Calculated properties

- Ca2AsSb2 (space group Immm): r²SCAN lowest optical phonon at the zone centre (negative if imaginary) 73.60 cm⁻¹
- Bi4Mg4Rb3Cs (space group I4mm): GGA-PBEsol mean electron mass 0.06 m_e
- zinc peroxide (space group Pa-3), +0.5% (110) biaxial strain: GGA-PBEsol energy relative to the unstrained cell 0.387 meV/atom, mean in-plane stress, positive in tension 1.287 GPa
- InLa3O (space group P4/mmm): SCAN+rVV10 volume 26 Å³/atom
- CuAgSb (space group F-43m): BEEF-vdW volume 21 Å³/atom
- AlScSb2S6 (space group R3m): LDA hole mass (harmonic mean over directions) 0.436 m_e
- CdZnSSe (space group Cm), -0.5% (001) biaxial strain: BLYP+D3(BJ) volume 24 Å³/atom
- Ni2PdS4 (space group Cmmm): r²SCAN lowest optical phonon at the zone centre (negative if imaginary) 85.82 cm⁻¹